We ran r2SCAN+rVV10 on BaSr2As2 (P-3m1) and found that its hull distance is 2 meV atom⁻¹, its crystal binding energy relative to isolated atoms is 3.80 eV per atom and its crystal density is 4.28 g/cm^3.